Computed values

compound; case; theory; remark; result
clean (100)-oriented TiN surface; "reaction RuO4 → RuO3* + O* at a full inhibitor layer of octylphosphonic acid (bound by OctPO3H2 → PC8H18O3* + ½ H2; 5.0 per nm²), 1.78 nm² cell"; r²SCAN+rVV10; "not checked against measurements; its electronic state is in doubt; other bonds change too"; reaction energy (from the separated reactants to the adsorbed products) -3.45 eV
amorphous HfO2 with 6.7 OH per nm²; "reaction MoCl5 → MoCl4* + Cl* at a full inhibitor layer of trimethoxy(propyl)silane (bound by Si(nPr)(OMe)3 + H* → SiC5H13O2* + CH4O; 2.5 per nm²), 1.19 nm² cell"; HSE06-D3(BJ)//r²SCAN+rVV10; "not checked against measurements; a product has no bond to the surface, and might desorb; a surface atom is drawn up, over an unknown barrier; one patch of a glass that a learned potential made"; reaction energy (from the separated reactants to the adsorbed products) -2.70 eV
bare Cu(111); "reaction [C7H7N]H* + Ru(EtCp)2 → [C7H7N]Ru(EtCp)* + EtCpH (Ru(EtCp)2 = bis(ethylcyclopentadienyl)ruthenium) at a full inhibitor layer of p-toluidine (bound by toluidine → C7H8N* + ½ H2; 4.0 per nm²), less one molecule per cell,, 1.48 nm² cell"; r²SCAN+rVV10; not checked against measurements; reaction energy (from the separated reactants to the separated products) 0.08 eV
amorphous SiO₂ film surface with an areal OH density of 4.1/nm²; "reaction O-H* + Mn(iPr-amd)2 → O-Mn(iPr-amd)* + HiPr-amd (Mn(iPr-amd)2 = bis(N,N'-diisopropylacetamidinato)manganese) at a full inhibitor layer of (dimethylamino)trimethylsilane (bound by SiMe3(NMe2) + H* → SiC3H9* + C2H7N; 2.8 per nm²), 1.45 nm² cell"; ωB97M-V//r²SCAN+rVV10; "not checked against measurements; one patch of a glass that a learned potential made; the slab has a lower form"; "reaction energy (from the separated reactants to the adsorbed products) 0.61 eV; reaction energy (from the separated reactants to the separated products) 0.20 eV"
a-MoO₃ surface (4.1 OH nm⁻²) representing the native oxide of molybdenum; "reaction Ru(tmm)(CO)3 → Ru(tmm)(CO)2* + CO (Ru(tmm)(CO)3 = tricarbonyl(trimethylenemethane)ruthenium) at a full inhibitor layer of butanethiol (bound by BuSH + OH* → C4H9S* + H2O; 4.1 per nm²), 1.46 nm² cell"; r²SCAN+rVV10; "not checked against measurements; one patch of a glass that a learned potential made"; reaction energy (from the separated reactants to the adsorbed products) 1.20 eV
amorphous Si3N4 with 4.3 NH2 and 4.3 NH per nm², carrying the product of N-H* + Ru(cymene)(chd) → N-Ru(cymene)(chd·H)*; reaction Ru(cymene)(chd·H)* + H2 → RuH(cymene)* + chd·H2, 1.16 nm² cell; ωB97M-V//r²SCAN+rVV10; "not checked against measurements; its edge-sharing tetrahedra may be unusually reactive; one patch of a glass that a learned potential made; the reference surface relaxed to a lower form; the slab has a lower form; the surface rearranged as it relaxed"; reaction energy (from the separated reactants to the separated products) 1.14 eV
amorphous WO3 with 4.1 OH per nm² (a model of tungsten's native oxide), carrying the product of O-H* + RuCpEt(CO)2 → O-Ru(C5H5)(CO)2* + C2H6; reaction Ru(C5H5)(CO)2* + H2 → RuH(CO)2* + CpH, 1.46 nm² cell; ωB97M-V//r²SCAN+rVV10; "not checked against measurements; one patch of a glass that a learned potential made; the precursor's own reaction is doubtful"; reaction energy (from the separated reactants to the separated products) 1.21 eV
(2×2) oxygen-covered Ru(0001) surface (¼ ML in threefold hcp sites); "reaction Ru(EtCp)2 → C14H17Ru* + H* (by C-H scission, with the H going to the surface's O; Ru(EtCp)2 = bis(ethylcyclopentadienyl)ruthenium) at a full inhibitor layer of aniline (bound by aniline → C6H6N* + ½ H2; 4.0 per nm²), less one molecule per cell,, 1.76 nm² cell"; rev-vdW-DF2//r²SCAN+rVV10; not checked against measurements; reaction energy (from the separated reactants to the adsorbed products) 0.27 eV